Simulation summary

We ran DFT-r2SCAN on ordered Ga₀.₂₅Al₀.₇₅As [P4̄3m, #215] (biaxially strained by +3% in the (001) plane, cell otherwise fixed) and found that its computed min. direct gap is 1.355 eV. In experiments on unstrained Ga0.25Al0.75As (alloy, F-43m), the smallest direct gap is 2.42 eV (300 K, Schottky barrier photoresponse). When IrRhRuW [Pmmm, #47] is calculated with DFT-PBEsol, the atomic volume is 14 Å^3/atom. We ran r2SCAN+D3(BJ)-ATM on ordered LuTe₀.₅S₀.₅ [R3m, #160] and found that its average DOS within approximately ±0.2 eV of the Fermi level is 0.145 states/eV per atom. We ran DFT-PBEsol on Zr4In2BO [P-3m1] and found that its average DOS within approximately ±0.2 eV of the Fermi level is 0.476 states/eV per atom, its Voigt–Reuss–Hill shear modulus is 66.40 GPa, its modulus of elasticity (Hill average) is 167.4 GPa, its single-crystal elastic constant C11 is 198.5 GPa, its single-crystal elastic constant C12 is 74.46 GPa and its single-crystal elastic constant C13 is 74.41 GPa. When InZn₂Zr [P4/mmm, #123] is calculated with PET-OMAD-S (machine-learned potential), the Voigt–Reuss–Hill shear modulus is 54.33 GPa, the modulus of elasticity (Hill average) is 137.2 GPa, the single-crystal elastic constant C11 is 145.8 GPa, the single-crystal elastic constant C12 is 73.10 GPa, the single-crystal elastic constant C13 is 69.88 GPa and the single-crystal elastic constant C33 is 148.6 GPa. We ran DFT-HSE06 on BaSr3Ag4Se6 [Cm] and found that its atomic volume is 27 Å^3/atom. When TlSiS3 [P-31m] is calculated with SOGGA (remark: doubtful), the direction-averaged optical dielectric constant is 9.828 and the polarization-averaged long-wavelength refractive index is 3.135. We ran DFT-r2SCAN on ordered MgHf₀.₅Zr₀.₅Rh₂ [P4/mmm, #123] and found that its atomic volume is 16 Å^3/atom.